Calculations on the conversion of H2O* + O* into 2 OH* on the Ni(111) slab with harmonic transition-state theory on rev-vdW-DF2 (remark: this method missed its lab check on barriers; a lower minimum lies just before the saddle) yield a log10 k_fwd (s⁻¹ per site, unit coverages) at 200 °C of 8.7, a log10 k_fwd (s⁻¹ per site, unit coverages) at 300 °C of 9.2 and a log10 k_fwd (s⁻¹ per site, unit coverages) at 400 °C of 9.6.

Calculations on the reaction Cu(P(CH3)3)* → Cu* + P(CH3)3* on Al-terminated θ-CuAl2(001) with harmonic transition-state theory on rev-vdW-DF2 (remark: this method missed its lab check on barriers) yield a base-10 logarithm of the forward reaction rate constant in s⁻¹ at 200 °C of 4.7, a base-10 logarithm of the forward reaction rate constant in s⁻¹ at 300 °C of 6.1 and a base-10 logarithm of the forward reaction rate constant in s⁻¹ at 400 °C of 7.0.

Calculations on the reaction O2* → 2 O* on Si-terminated MnP-type RhSi(011) (axes b < a < c) with harmonic transition-state theory on rev-vdW-DF2 (remark: this method missed its lab check on barriers; it probably has a faster way to split) yield a base-10 logarithm of the forward reaction rate constant in s⁻¹ at 200 °C of 13.0, a base-10 logarithm of the forward reaction rate constant in s⁻¹ at 300 °C of 13.0, a base-10 logarithm of the forward reaction rate constant in s⁻¹ at 400 °C of 13.0, a log10 of the reverse reaction rate per site in s⁻¹ at unit coverages and 300 °C of -7.5 and a log10 of the reactive sticking coefficient at 300 °C of 0.0.

With harmonic transition-state theory on r²SCAN+rVV10//rev-vdW-DF2, we obtain for the surface reaction SiCl3N(CH3)2_ads → N(CH3)2_ads + SiCl3_ads on CoSi2(111), Si termination (remark: the same calculation in rev-vdW-DF2 missed its lab check on barriers; only an estimate, as no saddle converged) a base-10 logarithm of the forward reaction rate constant in s⁻¹ at 200 °C of -0.9, a base-10 logarithm of the forward reaction rate constant in s⁻¹ at 300 °C of 1.2, a base-10 logarithm of the forward reaction rate constant in s⁻¹ at 400 °C of 2.8, a log10 of the reverse reaction rate per site in s⁻¹ at unit coverages and 300 °C of -6.6 and a log10 of the reactive sticking coefficient at 300 °C of -11.0.

With harmonic transition-state theory on rev-vdW-DF2, we obtain for the surface step Ru(PF3)4(ads) → Ru(PF3)3(ads) + PF3(ads) on CsCl-structured RuSi(110) with mixed Ru/Si termination (remark: this method missed its lab check on barriers; the saddle has no imaginary mode on a rigid slab) a base-10 logarithm of the forward reaction rate constant in s⁻¹ at 200 °C of 12.3, a base-10 logarithm of the forward reaction rate constant in s⁻¹ at 300 °C of 12.3, a base-10 logarithm of the forward reaction rate constant in s⁻¹ at 400 °C of 12.3 and a log10 of the reverse reaction rate per site in s⁻¹ at unit coverages and 300 °C of -2.5.

With harmonic transition-state theory on r²SCAN+rVV10//rev-vdW-DF2, we obtain for the elementary step CH3C(O)O* + O* → CH2C(O)O* + OH* on Ir(211) (remark: the same calculation in rev-vdW-DF2 missed its lab check on barriers) a log10 k_fwd (s⁻¹ per site, unit coverages) at 200 °C of -9.7, a log10 k_fwd (s⁻¹ per site, unit coverages) at 300 °C of -6.0, a log10 k_fwd (s⁻¹ per site, unit coverages) at 400 °C of -3.4 and a log10 of the reverse reaction rate per site in s⁻¹ at unit coverages and 300 °C of -0.6.

Calculations on Rh(CH2CHCH2)3* dissociation into Rh(CH2CHCH2)2* and CH2CHCH2* on Rh(211) with harmonic transition-state theory on RPBE//rev-vdW-DF2 (remark: it probably has a faster way to split; DFT didn't follow the whole path) yield a base-10 logarithm of the forward reaction rate constant in s⁻¹ at 200 °C of 8.9, a base-10 logarithm of the forward reaction rate constant in s⁻¹ at 300 °C of 9.5, a base-10 logarithm of the forward reaction rate constant in s⁻¹ at 400 °C of 9.9, a log10 of the reverse reaction rate per site in s⁻¹ at unit coverages and 300 °C of -4.1 and a log10 of the reactive sticking coefficient at 300 °C of 0.0.

With harmonic transition-state theory on RPBE//rev-vdW-DF2, we obtain for the decomposition step of surface-bound cyclic CH2CH2CH2CH2CH to cyclic CH2CH2CH2CHCH plus adsorbed H on Ru(10-11) a base-10 logarithm of the forward reaction rate constant in s⁻¹ at 200 °C of 12.8, a base-10 logarithm of the forward reaction rate constant in s⁻¹ at 300 °C of 12.9, a base-10 logarithm of the forward reaction rate constant in s⁻¹ at 400 °C of 13.0 and a log10 of the reverse reaction rate per site in s⁻¹ at unit coverages and 300 °C of 7.0.